First-principles data

La3ScNi8 (space group Cm), neutral La vacancy (next to 1 La, 12 Ni and 3 Sc), 36-atom cell, from the pure elements
functional: MACE-MPA-0 (machine-learned potential)
defect formation energy: 0.14 eV

Ag2Zn2TeO6 (space group C2/m, No. 12), (010) slab, 4.6 Å film
functional: r2SCAN+D3(BJ)
electron affinity: 3.92 eV

LiScF4 (space group I41/a), (001) surface, 5.0 Å film
functional: HSE12s
calculated band gap: 9.90 eV

Ti3Pt2NiGe3 (space group P3m1, No. 156)
functional: DFT-HSE06
remark: doubtful: it includes the strain energy of another functional's geometry
energy of formation: -0.93 eV/atom

YCu4 (space group I4/mmm), (001) surface, 4.4 Å film
functional: DFT-PBEsol
remark: doubtful
density of states within about 0.2 eV of the Fermi level: 0.578 states/eV per atom

AgSn2Sb (space group R-3m), Pb substituting for Sn, 1 in 14
functional: DFT-PBEsol
substitution energy: 0.18 eV

Ni3Cu2Ga (space group P-3m1)
functional: DFT-PBEsol
lowest optical phonon at the zone centre (negative if imaginary): 120.4 cm⁻¹

hcp Rh (space group P63/mmc)
functional: BEEF-vdW
density of states within about 0.4 eV of the Fermi level: 1.715 states/eV per atom

TiSnSe4 (space group P2/c, No. 13), nanosheet, 1 layer
functional: r2SCAN+D3(BJ)
electron affinity: 5.48 eV

Cd2GeSe4 (space group I-4, No. 82), neutral O interstitial, 35-atom cell, from the pure elements
functional: DFT-HSE06
remark: doubtful: it includes the strain energy of another functional's geometry
defect formation energy: -0.31 eV

Co2FeSi (space group Fm-3m), W substituting for Si, 1 in 8
functional: DFT-PBEsol
lattice constant a: 5.572 Å
mean distance from the doped site to its 8 nearest neighbours: 2.520 Å
change in volume per atom: 1.180 %

La2RhPtP2 (space group P3m1, No. 156), neutral Rh-on-P antisite (next to 3 Rh), 54-atom cell, from the pure elements
functional: mBEEF
remark: doubtful: it includes the strain energy of another functional's geometry
defect formation energy: 2.63 eV

MnAu2Sn6 (space group Immm, No. 71), (001) slab, 14.3 Å film
functional: DFT-PBEsol
spin polarisation near the Fermi level: -27.41 %
largest spin moment on one atom: 2.518 μB

In4Ga4SSe7 (space group Cm, No. 8), Fe substitutional on Ga (site 1 of 4), 1 in 8
functional: HSE06+D3(BJ)
substitution energy: 1.12 eV

PtPd12Bi3 (space group P4/mmm, No. 123), neutral Pt-on-Pd antisite (site 2 of 5), 32-atom cell
functional: DFT-PBEsol
density of states within about 0.4 eV of the Fermi level: 0.788 states/eV per atom

HfPdZn4 (space group P6/mmm), Li substituting for Zn, 1 in 24
functional: DFT-HSE06
density of states within about 0.4 eV of the Fermi level: 0.248 states/eV per atom

FeCo5 (space group P4/mmm, No. 123), (110) slab, 10.4 Å film
functional: DFT-r2SCAN
net moment: 2.04 μB/atom

Ti2Rh (space group Cmcm, No. 63), (001) slab, 10.9 Å film
functional: DFT-r2SCAN
mean distance to the nearest neighbour: 2.608 Å
distance between the film's outermost nuclei: 8.999 Å
shortest distance between two atoms: 2.509 Å

Ca2ScPd3As4 (space group P-4m2, No. 115), Zr substitutional on Sc, 1 in 4
functional: r2SCAN+SOC
density of states within about 0.4 eV of the Fermi level: 0.344 states/eV per atom

Al5NP3As (space group Imm2, No. 44), (100) slab, 3.8 Å film
functional: PET-OMat-S (machine-learned potential)
surface energy: 0.65 J/m2

Ti3WCu2 (space group P4/mmm, No. 123), Pd substitutional on Cu, 12.5% Pd
functional: DFT-r2SCAN
lattice constant a: 3.149 Å
lattice constant c: 9.087 Å
mean distance from the doped site to its 14 nearest neighbours: 2.889 Å
change in volume per atom: 0.813 %

ZrPd2In, (110) film, about 9 Å thick, with Mg for the outermost In
functional: DFT-HSE06
calculated band gap: 0.00 eV

MgCd2STe2 (space group Cm, No. 8), (010) slab, 11.0 Å film
functional: DFT-HSE06
calculated band gap: 2.63 eV

Hf2Ta2C3 (space group R3m, No. 160), (11-20) slab, 6.4 Å film
functional: PET-OMAD-S (machine-learned potential)
surface energy: 3.24 J/m2

AgZn7Ga4 (space group P-3m1, No. 164), neutral vacant Ag site, 48-atom cell, from the pure elements
functional: DFT-PBEsol
defect formation energy: 0.74 eV

Ni3AgCu4 (space group Pmm2, No. 25)
functional: DFT-PBEsol
energy of formation: 0.09 eV/atom

Rb2PdO2 (space group Cmc21, No. 36)
functional: DFT-HSE06
energy of formation: -0.97 eV/atom

CaAgAsO4 (space group Cmcm), Si substituting for As, 1 in 4
functional: HISS
remark: doubtful: the moment doesn't fit the electron count, so bands are partly filled on this k-mesh
calculated widest gap near the Fermi level: 3.165 eV
calculated gap between filled and empty levels: 0.000 eV
net spin moment of the cell: 0.750 μB
largest spin moment on one atom: 0.196 μB

Zn7S4Se3 (space group Cm), neutral S interstitial, 28-atom cell
functional: DFT-HSE06
calculated widest gap near the Fermi level: 2.666 eV
calculated gap between filled and empty levels: 2.666 eV

HfV6Ge6 (space group P6/mmm, No. 191)
functional: DFT-r2SCAN
calculated gap between filled and empty levels: 0.000 eV

TiIrSi (space group P31m, No. 157)
functional: DFT (LDA)
density of states within about 0.4 eV of the Fermi level: 0.676 states/eV per atom

In2Al3As5 (space group Cm, No. 8), (010) slab, 6.2 Å film
functional: DFT-PBEsol
ionization energy: 5.21 eV